RPBE//r²SCAN+rVV10 predicts that the reaction O-SiMe2(NMe2)* + H2O → O-SiMe2(OH)* + HNMe2 (co-reactant's ligand exchange; following O-H* + SiMe2(NMe2)2 → O-SiMe2(NMe2)* + HNMe2; the grafted Si is bonded to one O of the surface) on OH-covered a-SiO2 with 4.1 OH nm⁻² (1.45 nm² cell) (remark: r2SCAN+rVV10 missed its lab check on barriers; a higher saddle may lie on the way; one patch of a glass that a learned potential made; the saddle covers only a later part of the step) has a ΔE‡ (from the adsorbed state) of 1.04 eV, a ΔE‡ measured from the infinitely separated reactants of 0.70 eV, an Ea,rev (from adsorbed products) of 0.96 eV and an Ea,overall incl. desorption (largest energy increase from any state to a later one) of 1.19 eV.

RPBE//r²SCAN+rVV10 predicts that the etch step (*Si)3Si• + CHF3(g) → (*Si)3SiF + CHF2(g) (the dangling bond taking F from CHF3) on Si(111) with a monolayer of H (one on each outermost Si atom) (1.15 nm² cell) (remark: r2SCAN+rVV10 missed its lab check on barriers; semilocal DFT tends to lower or remove radicals' barriers) has a barrier height ΔE‡ above the adsorbed pre-reaction complex of 1.03 eV, a transition-state energy minus the sum of the isolated reactant energies of 1.13 eV, an Ea,rev (from adsorbed products) of 1.30 eV and an effective activation energy Ea,eff (largest rise from any state to any subsequent state, desorption included) of 1.13 eV.

r²SCAN+rVV10 gives the etch step (*Ge)2(*GeH)Si(OH) + H2O(g) + H2O(g) → (*Ge)(*GeH)Si(OH)2 + *GeH + H2O(g) (H2O breaking the Si-Ge back bond, with a second H2O as the proton's relay) on Si0.5Ge0.5(100)-2×1 with one H saturating the dangling bond of each dimer atom (at the Si that starts bonded to O at 1.66, Ge at 2.39, Ge at 2.39 and Ge at 2.46 Å, whose 2.39 Å bond breaks, 1.22 nm² cell) (remark: this method missed its lab check on barriers; one random arrangement of the alloy) a barrier height ΔE‡ above the adsorbed pre-reaction complex of 1.40 eV, a transition-state energy minus the sum of the isolated reactant energies of 0.39 eV and an Ea,rev (from adsorbed products) of 1.19 eV.

HSE06-D3(BJ)//r²SCAN+rVV10 predicts that the etch step (*N)3Si(NH2) + HF(g) + NH3(g) → (*N)3SiF + NH3(g) + NH3(g) (HF replacing NH2, with NH3 as the proton's relay) on β-Si3N4(10-10) with 4.5 NH2 and 4.5 NH per nm² (1.32 nm² cell) (remark: r2SCAN+rVV10 missed its lab check on barriers) has an activation barrier (from an intermediate) of 0.90 eV, a transition-state energy minus the sum of the isolated reactant energies of -0.51 eV, an Ea,rev (from adsorbed products) of 1.13 eV and an effective activation energy Ea,eff (largest rise from any state to any subsequent state, desorption included) of 0.90 eV.

rev-vdW-DF2//r²SCAN+rVV10 gives the reaction O-H* + HfCpCl3 → O-HfCl3* + CpH (HfCpCl3 = trichloro(cyclopentadienyl)hafnium) on amorphous HfO2 film surface with an areal OH density of 6.7/nm² (1.19 nm² cell) (remark: r2SCAN+rVV10 missed its lab check on barriers; one patch of a glass that a learned potential made) a barrier height measured from the adsorbed state of 1.04 eV and a transition-state level, with the zero of energy at the separated reactants of -0.91 eV.